| compound | symmetry | system | functional | remark | result | lab value |
|---|---|---|---|---|---|---|
| hexagonal BaPbSe2 | P6_3/mmc, No. 194 | - | SCAN | - | conduction-band effective mass 0.24 m_0 | - |
| ZrTaW2Ge2 | P4mm | - | r²SCAN-L | - | average DOS within approximately ±0.2 eV of the Fermi level 0.709 states/eV per atom | - |
| SnGeN2 | P63/mmc | - | r2SCAN meta-GGA | - | formation energy from the elements 0.4 eV per atom | - |
| Cu2Ga2SSe3 | C2 | - | DFT (PBEsol) | - | volume per atom 21 Å^3/atom | - |
| rhombohedral NaOsF6 | R-3, No. 148 | - | GW (G0W0@HSE06) | - | calculated bandgap energy 6.4 eV | - |
| Mo2C | P-3m1 | - | BEEF-vdW | without LO-TO splitting | top zone-centre optical mode 589 1/cm | - |
| TiVMo2O6 | R3 | +1.2% biaxial strain in the (0001) plane | GAM | - | average DOS within approximately ±0.2 eV of the Fermi level 0.714 states/eV per atom; spin polarization near the Fermi level 12.02 %; largest single-site spin moment (m_max) 1.613 Bohr magnetons | - |
| CaTiN2 | Pmmn | - | PET-OMAD-S (machine-learned potential) | - | formation energy from the elements -1.6 eV per atom | - |
| orthorhombic Ca3MgO4 | Cmmm, No. 65 | under uniaxial strain of +0.8% in the [001] direction | r²SCAN+D3(BJ) | - | min. optical phonon freq. at Γ (imag. as negative) 134.7 1/cm; average high-frequency dielectric constant 3.480; mean long-wavelength refractive index 1.865 | - |
| cubic CdAuSn | F-43m, No. 216 | - | r2SCAN meta-GGA | without LO-TO splitting | top zone-centre optical mode 121 1/cm | - |
| cubic Nb4Rh4Sn3Sb | P-43m, No. 215 | +1% isotropic strain within the (111) plane | HSE06 hybrid DFT | - | volume per atom 19 Å^3/atom | - |
| rhombohedral Sc2Se3 | R-3c, No. 167 | - | r2SCAN meta-GGA | - | calculated bandgap energy 1.5 eV | Sc2Se3 (Fddd): band gap 2.13 eV |
| tetragonal RuRh4Ga5 | P4/mmm, No. 123 | - | r²SCAN+rVV10 | - | volume per atom 13 Å^3/atom | - |
| pyrochlore Lu2V2O7 | Fd-3m, No. 227 | - | r²SCAN+SOC | - | net magnetic moment μ 0.2 μB per atom | saturation moment per atom 0.169 μB (pyrochlore, 4.2 K) |
| monoclinic CaZrGeO5 | C2/c, No. 15 | - | SevenNet-0 (machine-learned potential) | - | formation energy from the elements -2.7 eV per atom | - |
| cubic Y6InSnC2 | Fm-3m, No. 225 | - | HSE06 hybrid DFT | - | average DOS within approximately ±0.2 eV of the Fermi level 0.260 states/eV per atom; modulus of rigidity (Hill average) 72.03 GPa; polycrystalline Young's modulus (Hill) 168.9 GPa; elastic stiffness constant C11 190.9 GPa; elastic stiffness constant C12 33.52 GPa; elastic stiffness constant C44 67.90 GPa | - |